Simulation summary

## ZnInGaO4 (R3m), B on Ga's site, ordered model, charge +2, B relaxed off the site, no free-carrier scattering, 1e20 defects/cm³
HSE06 (partly with r2SCAN force constants) + T-matrix and Boltzmann transport results
remark: the same calculation in r2SCAN missed its lab check on dopants that give free carriers; the defect's scattering is probably a little low; the real, disordered material conducts heat much less well
avg. phonon-defect relaxation rate 1/τ_def (f = 0.5 THz): 0.11 ns⁻¹
avg. phonon-defect relaxation rate 1/τ_def (f = 1 THz): 1.8 ns⁻¹
avg. phonon-defect relaxation rate 1/τ_def (f = 1.5 THz): 11 ns⁻¹
avg. phonon-defect relaxation rate 1/τ_def (f = 2 THz): 47 ns⁻¹
avg. phonon-defect relaxation rate 1/τ_def (f = 3 THz): 93 ns⁻¹
avg. phonon-defect relaxation rate 1/τ_def (f = 4 THz): 100 ns⁻¹

## β-gallium oxide, gallium-site arsenic (As_Ga), neutral defects on octahedrally coordinated Ga sites at 1×10²⁰ cm⁻³
r2SCAN + T-matrix and Boltzmann transport results
remark: this method missed its lab check
avg. phonon-defect relaxation rate 1/τ_def (f = 1.5 THz): 0.87 ns⁻¹
avg. phonon-defect relaxation rate 1/τ_def (f = 2 THz): 4.3 ns⁻¹
avg. phonon-defect relaxation rate 1/τ_def (f = 3 THz): 40 ns⁻¹
avg. phonon-defect relaxation rate 1/τ_def (f = 4 THz): 58 ns⁻¹
avg. phonon-defect relaxation rate 1/τ_def (f = 6 THz): 54 ns⁻¹

## MgO (magnesium oxide), magnesium-site platinum (Pt_Mg), neutral charge state, spin moment 2 μB, defect density 1×10²⁰ cm⁻³
r2SCAN + T-matrix and Boltzmann transport results
remark: this method missed its lab check; leaves out scattering by the defect's spin or reorientation
avg. phonon-defect relaxation rate 1/τ_def (f = 2 THz): 9.8 ns⁻¹
avg. phonon-defect relaxation rate 1/τ_def (f = 3 THz): 340 ns⁻¹
avg. phonon-defect relaxation rate 1/τ_def (f = 4 THz): 230 ns⁻¹
avg. phonon-defect relaxation rate 1/τ_def (f = 6 THz): 57 ns⁻¹
avg. phonon-defect relaxation rate 1/τ_def (f = 8 THz): 51 ns⁻¹
avg. phonon-defect relaxation rate 1/τ_def (f = 12 THz): 130 ns⁻¹

## zinc-blende BP (F-43m), Ta on B's site, neutral, 2 unpaired electrons, 1e20 defects/cm³
PBEsol (partly with r2SCAN force constants) + T-matrix and Boltzmann transport results
remark: the same calculation in r2SCAN missed its lab check; leaves out scattering by the defect's spin or reorientation; from a small supercell, whose images affect the defect strongly
avg. phonon-defect relaxation rate 1/τ_def (f = 1.5 THz): 4.3 ns⁻¹
avg. phonon-defect relaxation rate 1/τ_def (f = 2 THz): 220 ns⁻¹
avg. phonon-defect relaxation rate 1/τ_def (f = 3 THz): 40 ns⁻¹
avg. phonon-defect relaxation rate 1/τ_def (f = 4 THz): 35 ns⁻¹
avg. phonon-defect relaxation rate 1/τ_def (f = 6 THz): 210 ns⁻¹
avg. phonon-defect relaxation rate 1/τ_def (f = 8 THz): 170 ns⁻¹